[PBEsol] tetragonal sodium iron arsenide (100) in P4/nmm, 9.8 Å thick (remark: doubtful): D(E) averaged from about 0.2 eV below to about 0.2 eV above E_F = 0.936 states/eV per atom
[HSE06@PBE] orthorhombic CdZn2S2Se (100) in Imm2, 3.9 Å thick: VBM depth below vacuum = 6.50 eV
[PBEsol] Al2SeS in R3m, sheet, 3 layers (remark: doubtful): electron affinity (EA) = 4.16 eV
[PBE] trigonal ordered In0.5Ga0.5P0.5As0.5 in P3m1, substitutional Hg impurity at the In site (Hg_In) (next to 3 As and 1 P), 1 in every 8 substituted (remark: doubtful: it includes the strain energy of another functional's geometry): energy of substitution = 1.05 eV
[PET-OMat-S (machine-learned potential)] orthorhombic Co-Pd compound CoPd (100) in Pmmn, 7.9 Å thick: γ_surf = 1.77 J/m²
[PBE] B2 RuTi, substitutional Zn impurity at the Ti site (Zn_Ti), 12.5% Zn substitution: D(E) averaged from about 0.4 eV below to about 0.4 eV above E_F = 0.375 states/eV per atom
[MACE-MPA-0 (machine-learned potential)] orthorhombic Mg-Hf-Tl compound Mg3Hf3Tl2 in Amm2, neutral Mg vacancy defect (Vac_Mg) (site 2 of 2), supercell size: 32 atoms, reference: pure elements: energy of formation = 0.99 eV
[PBE] tetragonal Zn4ZrP2As2 in P4/mmm: lattice constant a = 3.970 Å, cell parameter along the c axis = 11.49 Å